Relaxed structures from a DFT study of these cases:
- a Ga dangling bond (backed by two As and one O) with Mg in place of the Ga near the interface of Al2O3 on cation-terminated In0.5Ga0.5As(001)
- a Ga dangling bond (backed by two As and one O) near the interface of Al2O3 on cation-terminated In0.5Ga0.5As(001)

They can include metastable forms and reference structures, such as a clean host or a free molecule. Learned potentials proposed many of the starting structures, and made any amorphous part.

A periodic cell (Al58As48Ga27HIn28MgO98), relaxed in r2SCAN:
261
Lattice="11.849 0 0 0 11.7451 0 0.4268 0.5867 31.418" pbc="T T T"
In 6.542 5.632 0.022
In 0.475 0.112 0.065
Ga 9.11 3.136 0.103
O 7.9 10.602 0.133
Ga 2.68 3.312 0.239
In 11.446 6.613 0.276
In 6.154 0.069 0.46
Ga 2.929 9.175 0.866
Ga 8.997 9.283 0.855
As 4.406 4.744 1.516
As 7.672 1.817 1.665
As 10.281 4.715 1.661
As 7.56 7.473 1.746
As 1.707 1.67 1.826
As 1.57 7.471 1.834
As 10.574 10.784 1.892
As 4.45 10.635 2.01
In 0.083 3.229 3.12
In 5.953 3.281 3.083
Ga 9.053 0.377 3.231
Ga 3.136 6.09 3.19
Ga 8.915 6.084 3.245
In 6.034 8.973 3.286
In 0.115 9.124 3.324
Ga 3.039 0.359 3.397
As 1.725 4.644 4.635
As 7.672 10.55 4.627
As 4.497 1.809 4.721
As 10.348 1.851 4.715
As 7.556 4.642 4.696
As 4.37 7.601 4.731
As 10.33 7.581 4.678
As 1.723 10.559 4.796
In 6.077 0.259 6.135
In 0.135 6.139 6.118
Ga 8.997 9.087 6.135
In 11.93 0.326 6.168
Ga 3.078 3.23 6.161
Ga 8.965 3.243 6.183
In 6.016 6.153 6.175
Ga 3.07 9.094 6.228
As 7.637 1.743 7.639
As 1.714 1.769 7.633
As 4.425 4.687 7.643
As 10.368 4.697 7.618
As 1.694 7.612 7.641
As 7.623 7.645 7.621
As 4.464 10.569 7.638
As 10.347 10.561 7.613
Ga 3.085 0.293 9.087
Ga 9.006 0.281 9.098
In 6.041 3.224 9.1
In 11.956 3.226 9.11
Ga 3.069 6.153 9.093
Ga 9.01 6.176 9.068
In 6.037 9.099 9.124
In 11.937 9.094 9.088
As 7.653 4.715 10.546
As 1.693 10.572 10.535
As 10.372 1.739 10.58
As 4.45 1.757 10.563
As 1.697 4.723 10.567
As 4.445 7.59 10.568
As 10.367 7.608 10.569
As 7.644 10.572 10.574
In 6.09 0.34 12.047
Ga 3.078 3.25 11.985
Ga 9.019 3.255 12.015
Ga 3.034 9.063 11.961
Ga 8.992 9.072 12.01
In 11.973 0.274 12.066
In 6.076 6.16 12.065
In 11.962 6.164 12.084
As 4.426 10.529 13.345
As 1.705 1.842 13.459
As 7.678 1.842 13.518
As 4.456 4.67 13.492
As 7.679 7.627 13.546
As 1.694 7.668 13.542
As 10.351 10.5 13.483
As 10.386 4.668 13.552
Ga 3.115 0.301 14.736
Ga 9.073 0.317 14.901
Ga 3.082 6.143 14.918
In 6.025 9.171 14.88
In 6.033 3.253 15.043
Ga 9.047 6.138 15.036
In 11.981 3.226 15.08
In 11.845 9.025 15.063
As 1.651 10.73 16.2
As 4.539 1.491 16.33
As 7.496 10.79 16.293
As 4.499 7.614 16.357
As 10.475 1.603 16.483
As 1.81 4.721 16.472
As 7.692 4.689 16.539
As 10.407 7.474 16.674
Ga 2.905 9.08 17.405
Ga 8.768 9.131 17.497
Ga 3.089 2.909 17.621
In 6.37 6.501 17.786
Mg 8.601 2.618 17.858
In 0.454 0.474 18.021
O 1.537 8.017 18.144
In 0.528 6.194 18.278
In 6.041 12.068 18.297
O 7.382 8.185 18.386
O 1.639 2.13 18.579
O 4.35 3.327 18.947
O 7.776 1.346 18.987
O 2.81 10.029 19.097
O 8.76 10.165 19.13
O 3.365 6.018 19.507
O 4.314 0.691 19.62
Al 1.36 8.984 19.589
O 0.712 4.624 19.745
O 5.719 10.235 19.681
Al 4.584 4.841 19.78
O 6.069 5.844 19.782
Al 7.235 9.303 19.763
O 11.513 9.344 19.839
O 11.666 11.774 19.956
Al 1.161 2.959 20.058
Al 10.203 10.647 20.131
Al 4.034 10.779 20.164
O 11.813 6.969 20.465
Al 4.378 2.242 20.58
Al 7.994 1.426 20.761
O 11.46 2.507 20.79
O 6.27 2.196 20.926
Al 3.111 6.813 20.994
O 2.282 8.322 20.95
O 9.584 0.484 21.134
O 2.606 2.94 21.083
Al 0.473 5.515 21.235
O 7.215 8.213 21.197
Al 11.025 8.343 21.336
O 8.588 3.101 21.417
O 4.766 4.033 21.372
Al 6.213 6.718 21.356
O 9.611 9.543 21.419
Al 11.435 0.852 21.637
O 3.208 10.614 21.815
Al 10.305 3.283 21.931
Al 6.706 3.692 21.902
O 2.135 5.658 21.984
O 4.566 6.929 21.984
O 7.346 11.909 21.951
O 4.307 1.208 22.19
O 10.973 4.906 22.219
O 6.947 5.439 22.35
O 1.266 0.929 22.384
Al 3.084 4.081 22.434
O 9.915 7.386 22.467
Al 8.516 8.552 22.498
O 0.354 9.047 22.528
Al 2.17 9.243 22.475
Al 5.991 1.096 22.623
Al 8.998 11.486 22.82
Al 2.884 12.1 22.83
O 10.882 11.443 23.044
O 11.025 2.312 23.232
O 6.556 2.706 23.361
Al 10.301 6.023 23.484
O 1.622 3.745 23.608
O 2.896 8.094 23.639
O 4.177 4.747 23.696
O 8.572 9.957 23.678
Al 1.064 2.058 23.793
Al 3.825 6.556 23.806
O 7.623 7.681 23.831
Al 11.821 10.218 23.824
O 8.849 1.172 23.951
Al 7.295 5.981 24.039
O 1.807 10.33 24.073
O 8.97 5.163 24.229
O 6.175 0.472 24.39
O 2.808 1.28 24.368
O 11.772 6.351 24.439
Al 7.345 1.779 24.612
Al 1.203 5.101 24.733
O 5.298 6.804 24.735
Al 10.33 1.67 24.896
Al 8.19 8.929 25.102
Al 2.418 8.977 25.103
O 12.106 1.449 25.232
Al 5.058 4.648 25.244
O 6.82 4.783 25.249
O 11.035 9.543 25.241
O 2.651 5.934 25.255
O 6.368 9.539 25.391
O 9.487 7.551 25.557
Al 8.555 4.136 25.711
Al 11.419 7.759 25.707
O 10.256 3.351 25.778
Al 3.712 1.454 25.888
Al 5.412 8.152 25.897
Al 6.091 11.219 25.858
O 4.647 3.019 25.965
O 7.846 2.517 26.079
O 1.261 8.304 26.217
O 3.744 8.75 26.222
O 1.054 4.294 26.313
O 9.763 12.233 26.268
O 4.585 11.791 26.547
O 8.605 9.689 26.698
Al 10.299 10.497 26.701
Al 0.756 1.041 26.84
O 4.553 5.352 26.909
Al 2.639 5.097 27.024
O 2.411 1.482 27.127
Al 11.434 3.658 27.092
Al 9.392 6.641 27.062
O 11.157 6.555 27.055
O 6.587 7.465 27.084
O 12.112 11.167 27.062
O 6.963 12.042 27.207
O 8.743 5.029 27.259
Al 8.478 1.265 27.37
Al 2.616 8.087 27.604
Al 4.879 3.653 27.738
O 11.564 2.06 27.868
O 1.935 6.443 27.987
Al 7.641 8.828 28.039
Al 5.617 6.323 28.132
O 3.125 3.801 28.211
O 10.832 9.444 28.213
O 4.181 7.551 28.413
O 6.064 9.704 28.44
Al 5.432 12.09 28.36
O 4.934 2.08 28.468
O 8.825 2.651 28.545
O 6.288 4.603 28.479
Al 12.124 6.197 28.454
O 8.876 7.454 28.472
Al 12.222 10.41 28.622
Al 8.033 4.206 28.726
O 11.763 4.485 28.69
O 1.97 9.517 28.694
Al 3.1 1.944 28.761
O 9.253 12.034 28.815
Al 10.568 1.407 29.229
O 3.726 11.893 29.151
Al 5.204 8.558 29.435
Al 10.003 8.468 29.465
O 8.443 9.491 29.527
O 6.202 7.109 29.747
O 11.445 7.176 29.683
O 11.762 11.767 29.722
Al 3.034 10.466 29.769
Al 8.091 11.151 29.793
O 6.535 12.019 29.836
O 1.736 2.125 29.919
Al 0.653 3.531 30.025
O 8.343 4.744 30.437
O 10.906 2.672 30.573
O 4.191 9.374 30.59
H 4.147 3.256 30.684
O 1.506 4.649 31.066
O 10.477 8.818 31.18
O 2.149 10.775 31.255

A periodic cell (Al58As48Ga27HIn28MgO98), relaxed in HSE06:
261
Lattice="11.849 0 0 0 11.7451 0 0.4268 0.5867 31.418" pbc="T T T"
In 6.514 5.641 0.027
In 0.501 0.102 0.078
Ga 9.088 3.133 0.077
O 7.879 10.587 0.126
Ga 2.671 3.307 0.236
In 11.421 6.615 0.273
In 6.151 0.055 0.464
Ga 2.933 9.166 0.849
Ga 8.976 9.273 0.844
As 4.406 4.731 1.523
As 7.662 1.81 1.659
As 10.272 4.705 1.651
As 1.702 1.671 1.833
As 1.556 7.471 1.823
As 7.544 7.463 1.754
As 10.568 10.771 1.878
As 4.45 10.622 2.012
In 0.071 3.227 3.118
In 5.954 3.271 3.085
Ga 9.049 0.37 3.221
Ga 3.124 6.086 3.184
Ga 8.912 6.075 3.243
In 6.027 8.966 3.293
In 0.108 9.12 3.319
Ga 3.038 0.35 3.397
As 1.712 4.64 4.632
As 7.664 10.546 4.625
As 4.497 1.802 4.721
As 10.346 1.842 4.711
As 7.548 4.635 4.695
As 4.365 7.592 4.73
As 10.33 7.575 4.675
As 1.71 10.553 4.793
In 6.073 0.253 6.134
In 0.129 6.134 6.117
Ga 8.993 9.082 6.133
In 11.924 0.321 6.165
Ga 3.071 3.226 6.158
Ga 8.959 3.235 6.182
In 6.009 6.145 6.171
Ga 3.061 9.086 6.226
As 7.627 1.737 7.639
As 1.703 1.764 7.631
As 4.423 4.681 7.641
As 10.366 4.692 7.616
As 1.683 7.606 7.641
As 7.613 7.638 7.617
As 4.461 10.563 7.634
As 10.346 10.557 7.611
Ga 3.078 0.288 9.084
Ga 9.001 0.276 9.097
In 6.035 3.22 9.098
In 11.949 3.222 9.106
Ga 3.064 6.149 9.094
Ga 9.003 6.17 9.066
In 6.03 9.094 9.119
In 11.932 9.092 9.087
As 7.642 4.709 10.545
As 1.684 10.568 10.536
As 10.371 1.735 10.578
As 4.448 1.752 10.56
As 1.686 4.716 10.565
As 4.445 7.587 10.568
As 10.365 7.605 10.565
As 7.633 10.566 10.571
In 6.083 0.334 12.043
Ga 3.071 3.242 11.984
Ga 9.013 3.249 12.013
Ga 3.03 9.06 11.964
Ga 8.986 9.067 12.008
In 11.969 0.272 12.066
In 6.071 6.157 12.065
In 11.96 6.166 12.078
As 4.425 10.53 13.35
As 1.698 1.834 13.464
As 7.666 1.834 13.516
As 4.452 4.666 13.487
As 10.384 4.671 13.542
As 7.67 7.624 13.546
As 1.685 7.665 13.544
As 10.349 10.499 13.479
Ga 3.111 0.296 14.751
Ga 9.067 0.312 14.901
Ga 3.08 6.139 14.919
In 6.021 9.172 14.879
In 6.025 3.25 15.034
Ga 9.044 6.134 15.033
In 11.977 3.236 15.066
In 11.84 9.03 15.058
As 1.639 10.728 16.214
As 4.547 1.492 16.339
As 7.491 10.782 16.299
As 4.502 7.611 16.354
As 10.472 1.618 16.468
As 1.803 4.714 16.473
As 7.68 4.685 16.531
As 10.414 7.47 16.667
Ga 2.901 9.07 17.412
Ga 8.767 9.117 17.5
Ga 3.088 2.906 17.635
Mg 8.585 2.608 17.845
In 6.369 6.497 17.79
In 0.438 0.495 18.012
O 1.537 8.008 18.155
In 0.528 6.191 18.273
In 6.048 12.065 18.302
O 7.379 8.177 18.387
O 1.634 2.132 18.586
O 7.771 1.348 18.991
O 4.346 3.326 18.959
O 2.826 10.013 19.101
O 8.768 10.147 19.129
O 3.369 6.012 19.519
O 4.328 0.688 19.623
Al 1.369 8.976 19.598
O 0.705 4.624 19.744
O 5.731 10.239 19.682
Al 4.583 4.835 19.795
O 6.064 5.841 19.779
Al 7.239 9.295 19.762
O 11.532 9.351 19.858
O 11.648 11.78 19.933
Al 1.165 2.964 20.065
Al 10.207 10.639 20.134
Al 4.042 10.778 20.165
O 11.814 6.968 20.461
Al 4.385 2.24 20.587
Al 8 1.429 20.765
O 11.469 2.505 20.799
O 6.275 2.197 20.93
Al 3.112 6.806 21.002
O 2.291 8.318 20.956
O 9.586 0.476 21.132
O 2.611 2.944 21.089
Al 0.469 5.516 21.232
O 7.215 8.205 21.194
Al 11.033 8.34 21.34
O 8.597 3.096 21.415
O 4.772 4.028 21.382
Al 6.214 6.711 21.353
O 9.615 9.529 21.412
Al 11.438 0.844 21.624
O 3.208 10.618 21.812
Al 10.311 3.278 21.934
Al 6.709 3.688 21.904
O 2.13 5.655 21.985
O 4.569 6.924 21.984
O 7.356 11.918 21.958
O 4.317 1.202 22.192
O 10.974 4.904 22.219
O 6.955 5.435 22.344
O 1.267 0.932 22.381
Al 3.082 4.086 22.439
O 9.92 7.382 22.465
Al 8.521 8.544 22.492
O 0.363 9.037 22.533
Al 2.176 9.245 22.473
Al 5.999 1.098 22.626
Al 9.009 11.484 22.814
Al 2.885 12.105 22.828
O 10.895 11.433 23.021
O 11.027 2.319 23.243
O 6.572 2.7 23.358
Al 10.306 6.023 23.485
O 1.625 3.745 23.611
O 2.903 8.096 23.632
O 4.175 4.758 23.695
O 8.579 9.951 23.665
Al 1.057 2.061 23.787
Al 3.827 6.562 23.805
O 7.624 7.68 23.83
Al 11.829 10.215 23.814
O 8.873 1.157 23.955
Al 7.311 5.977 24.031
O 1.812 10.326 24.065
O 8.976 5.167 24.233
O 6.192 0.473 24.394
O 2.808 1.279 24.367
O 11.772 6.351 24.44
Al 7.369 1.772 24.599
Al 1.205 5.105 24.73
O 5.291 6.812 24.742
Al 10.33 1.687 24.913
Al 8.195 8.934 25.094
Al 2.42 8.974 25.092
O 12.106 1.464 25.233
Al 5.055 4.675 25.245
O 6.818 4.793 25.241
O 2.649 5.938 25.25
O 11.046 9.553 25.238
O 6.375 9.551 25.397
O 9.493 7.561 25.55
Al 8.554 4.146 25.719
Al 11.421 7.766 25.703
O 10.259 3.366 25.794
Al 3.716 1.473 25.886
Al 5.415 8.164 25.896
Al 6.106 11.233 25.87
O 4.636 3.045 25.965
O 7.862 2.522 26.053
O 1.265 8.31 26.208
O 3.745 8.763 26.21
O 9.771 0.506 26.289
O 1.052 4.31 26.312
O 4.605 11.825 26.55
O 8.616 9.701 26.683
Al 10.307 10.509 26.693
Al 0.762 1.055 26.835
O 4.543 5.371 26.907
Al 2.635 5.111 27.018
O 2.415 1.492 27.123
Al 11.441 3.668 27.098
O 11.154 6.571 27.055
Al 9.391 6.66 27.057
O 6.587 7.479 27.084
O 12.119 11.183 27.056
O 6.977 12.059 27.22
O 8.726 5.059 27.255
Al 8.483 1.3 27.384
Al 2.622 8.099 27.591
Al 4.864 3.677 27.733
O 11.574 2.07 27.874
O 1.937 6.459 27.981
Al 7.65 8.849 28.027
Al 5.609 6.344 28.128
O 3.115 3.817 28.206
O 10.845 9.462 28.205
Al 12.128 6.21 28.448
O 4.184 7.571 28.4
O 6.081 9.711 28.44
Al 5.438 12.131 28.36
O 4.927 2.11 28.471
O 8.749 2.69 28.529
O 6.263 4.633 28.478
O 8.879 7.477 28.465
Al 0.394 10.412 28.604
Al 8.001 4.241 28.723
O 11.769 4.499 28.689
O 1.988 9.534 28.677
Al 3.098 1.962 28.756
O 9.264 12.085 28.845
O 3.736 11.912 29.143
Al 10.634 1.373 29.245
Al 5.213 8.57 29.421
Al 10.009 8.486 29.451
O 8.464 9.525 29.498
O 11.46 7.196 29.678
O 11.8 11.755 29.724
O 6.188 7.116 29.753
Al 3.05 10.481 29.753
Al 8.088 11.176 29.782
O 6.532 12.04 29.84
O 1.734 2.128 29.916
Al 0.651 3.533 30.021
O 8.314 4.762 30.442
O 10.899 2.674 30.556
O 4.197 9.383 30.574
H 4.143 3.252 30.68
O 1.501 4.639 31.07
O 10.452 8.8 31.177
O 2.17 10.782 31.241
